{"formula": "Ga2Nd2O7Sr", "sg": "#9", "xc": "TASK", "remark": "4f levels left out", "theoretical band gap [eV]": 5.13}
{"formula": "AcAl2BiO6", "sg": "#26", "xc": "HSE", "enthalpy of formation [eV per atom]": -2.74}
{"formula": "C3Ga2Ge4Ti4V2", "sg": "#15", "xc": "GGA-PBEsol", "net magnetic moment μ [μB/atom]": 0.00}
{"formula": "Bi6Cl6MoO9", "sg": "#12", "xc": "r2SCAN+D4", "average volume per atom [A^3/atom]": 17.9}
{"formula": "Tl2YScTe4", "sg": "R-3m", "xc": "HSE", "theoretical band gap [eV]": 0.71}
{"formula": "MgO6Sm2Zr", "sg": "#14", "xc": "HSE", "ρ_calc [g/cm³]": 6.76, "signed distance to the hull of all other phases (positive above) [meV atom⁻¹]": 26}
{"formula": "TlLuO2", "sg": "R-3m", "xc": "HSE", "theoretical minimum direct energy gap [eV]": 2.18, "theoretical fundamental gap including spin–orbit effects [eV]": 1.81}
{"formula": "Ir5Mn3", "sg": "#65", "case": "(221)-oriented surface", "xc": "RPBE", "H adsorption energy (RPBE) [eV]": -0.49}
{"formula": "La7Ni8O32Sc", "sg": "#1", "xc": "r2SCAN+U", "largest local moment [μ_B]": 0.95, "μ0M [T]": 0.00, "energy advantage of parallel spin alignment over the best alternative arrangement [meV per magnetic atom]": -5.1}
{"formula": "AlCd2LiMgS6Zn", "sg": "#1", "xc": "r2SCAN+rVV10", "average volume per atom [A^3/atom]": 21.8}
{"formula": "In3O7Sb", "sg": "#2", "xc": "HSEsol", "enthalpy of formation [eV per atom]": -1.60}
{"formula": "LuN2Ti2", "sg": "#71", "xc": "GGA-PBEsol", "bulk modulus K [GPa]": 174}